hafnium carbide (Fm-3m), in shear on (111) along [11-2], other stresses relaxed | RPBE | shear component of the Cauchy stress at an imposed shear strain of 1.4%: 2.58 GPa | shear component of the Cauchy stress at an imposed shear strain of 3.5%: 6.51 GPa | shear component of the Cauchy stress at an imposed shear strain of 7%: 13.1 GPa | shear component of the Cauchy stress at an imposed shear strain of 10.5%: 19.5 GPa | shear component of the Cauchy stress at an imposed shear strain of 14%: 25.5 GPa | shear component of the Cauchy stress at an imposed shear strain of 17.5%: 31.1 GPa
4H-silicon carbide, sulfur incorporated on the carbon sublattice complexed with a carbon-on-silicon antisite, 4H polytype, charge +1, Cs symmetry, local vibrational mode: the only one, mostly of atoms other than the defect's C, in a phonon gap | RPBE at r2SCAN's lattice (remark: its lab check passed, but had no case like this) | harmonic vibrational frequency: 690 cm^-1
a-InZnO (In:Zn = 1:1), Zn atom (bonded to 4 O; 3.46 Å from the defect) at interstitial H (charge -1; as H on metal; nearest metals Zn at 1.7 Å, Zn at 1.7 Å, Zn at 2.1 Å, In at 3.4 Å and Zn at 3.5 Å) | HSE06 on r2SCAN geometries (remark: such values missed their lab check; a learned potential made the glass; usually not the lowest form at this charge; includes a lasting rearrangement of the glass) | nuclear quadrupole coupling constant C_Q of ⁶⁷Zn: 26.8 MHz
rhodium (Fm-3m), random substitution of rhodium by sulfur, 5.8 per 100 lattice sites, atoms at rest, averaged over directions | PBEsol + Kubo-Greenwood (remark: many defects may have changed form on relaxing) | residual (zero-temperature) resistivity: 24.8 μΩ·cm | residual electrical resistivity normalized by defect concentration: 4.3 μΩ cm per % of sites
a-InZnO (In:Zn = 1:3), O atom (bonded to 1 In and 3 Zn; 2.94 Å from the defect) at an O vacancy (charge +2; the missing O was bonded to 1 In and 2 Zn; nearest metals Zn at 2.2 Å, In at 2.2 Å, Zn at 2.2 Å, Zn at 2.5 Å and Zn at 2.8 Å) | HSE06 on r2SCAN geometries (remark: such values missed their lab check; a learned potential made the glass) | C_Q(¹⁷O): -3.20 MHz
Mo3Al (Pm-3n), substrate-free layer, 1.42 nm thick, parallel to the (100) plane, 11 atomic layers, both faces Al/Mo-terminated, 300 K, current along the more conductive in-plane <100> axis | PBEsol on rescaled r2SCAN geometries (remark: not checked against measurements) | ballistic conductance per unit width at E − EF = -0.2 eV: 9.59 G₀/nm | ballistic conductance per unit width at E − EF = -0.1 eV: 10.1 G₀/nm | ballistic conductance per unit width at E − EF = +0.1 eV: 10.3 G₀/nm | ballistic conductance per unit width at E − EF = +0.2 eV: 11.3 G₀/nm
the aqueous cleavage of the Ge-Ge bond of GeH2(GeH3)-GeH3 (a cluster model of germanium) by F⁻, 4 further explicit waters, etchant at 1 mol/L, direct path with no adduct | PBE0-D3(BJ)/SMD//B3LYP-D4 (remark: this method missed its lab check; the change with temperature is unreliable; ωB97M-V's barriers for Ge and SiGe are far above those from measured etch rates) | log10 of the Eyring rate constant per bond (s⁻¹) at 80 °C and 1 M etchant: -12.2
HfZrO4 (Pc), Si on Hf's site, net spin 1 μB at charge -1 and 0 μB at charge -2 | r2SCAN + one-dimensional multiphonon theory with HSE06 coupling (remark: a lower electronic state was found; such values missed their lab check badly, and real capture can be far faster) | direct multiphonon electron capture cross-section at 300 K, charge state -1: 6.9e-19 cm²
a-GaZnO (Ga:Zn = 1:2), Ga atom (bonded to 4 O; 3.16 Å from the defect) at an O vacancy (charge +2; the missing O was bonded to 1 Ga and 3 Zn; nearest metals Zn at 2.5 Å, Zn at 2.7 Å, Zn at 2.8 Å, Zn at 2.9 Å and Ga at 3.0 Å) | r²SCAN (remark: such values missed their lab check; a learned potential made the glass; includes a lasting rearrangement of the glass) | quadrupole interaction constant C_Q of the ⁷¹Ga nucleus: -8.7 MHz | quadrupolar asymmetry: 0.48
the reaction N2H4* → 2 NH2* on Ir(111) precovered with 3.1 acac per nm², 1.61 nm² cell, acac: acetylacetonate | harmonic transition-state theory on RPBE//rev-vdW-DF2 (remark: the layer has a lower arrangement that the search missed; the search may have missed a lower arrangement of the layer; any barrier to entering the layer is left out) | decadic logarithm of the reactive sticking coefficient at 300 °C in the absence of blocking by the layer: -12.4
amorphous ZrB2 with one Zr atom replaced by K, mean over sites | r²SCAN (remark: a learned potential made the glass) | Bader charge of K: 0.58 e | atoms-in-molecules (AIM) volume of K: 13.8 Å3 | K magmom: 0 μ_B | shortest K–X distance (X = any atom): 2.56 Å
monoclinic hafnium oxide (P21/c), yttrium incorporated on the hafnium sublattice complexed with fluorine incorporated on the oxygen sublattice, in its lowest form at each charge | r²SCAN (remark: not checked against measurements) | lowest eigenvalue of the elastic dipole tensor in charge state 0 (positive for lattice expansion): 5.6 eV | middle principal value of the elastic dipole tensor Pij at q = 0 (positive = expands the crystal): 8.7 eV | P1 in the 0 charge state (elastic dipole principal values ordered P1 ≥ P2 ≥ P3, positive for dilatation of the crystal): 12.5 eV
Bi3SbTe6 (R-3m), potassium interstitial, an ordered alloy, with the pure elements as reservoirs | rev-vdW-DF2 with HSE06 band edges (remark: a lower state may be missing; not converged with the cell's size; not checked against measurements) | midgap formation energy: -0.48 eV | favored charge state for the Fermi level at the gap center: 1 e
diamond (carbon), single vacancy complexed with a magnesium substitutional, charge -1, spin 3/2, about C2h symmetry, nucleus: C with 4 C at 1.53 to 1.55 Å, 2.41 Å from the atom with the most spin, mean of 4 alike, the lower in isotropic coupling's size of 2 such | PBEsol on HSE06 geometries (remark: the ground state is unsure; not a gapped ground state in this method) | A_iso(¹³C): 6.07 MHz | b(¹³C) (where A∥ = a + 2b): 1.20 MHz | net spin within the atom's Voronoi cell: 0.026 electrons
Sn_3 adsorbed on TMS-functionalized α-cristobalite SiO2(101) (2.4 O-TMS and 2.4 OH groups per nm²), lowest form found, unreacted with the surface | r2SCAN+rVV10 (remark: this method missed its lab check; an atom lies within the surface; may include a change of the surface itself; includes the cost of raising sunken adatoms to the surface) | binding energy per atom relative to isolated adatoms (positive = bound): 1.31 eV | energy required to detach a single atom from the cluster onto the bare surface as an isolated adatom: 2.16 eV
β-Si3N4(0001) with 6.0 NH2 and 6.0 NH per nm², band of the wag of NH2 bonded to Hf and Si (mixed with the skeletal bend at Si bonded to four N; the lower in wavenumber of 2 such; one mode per cell) at the reacting site after the step N-HfCl(NH2)2* + NH3 → N-Hf(NH2)3* + HCl (earlier: HfCl4 binds at N-H and loses Cl as HCl, then NH3 replaces the grafted group's Cl with NH2, releasing HCl (twice)), 1.5 nm² cell | PBEsol (remark: not checked against measurements; the product may have lower forms; less sure, as it couples to atoms that were held) | infrared intensity I⊥ (per cell, field perpendicular to the surface plane): 3.2 km/mol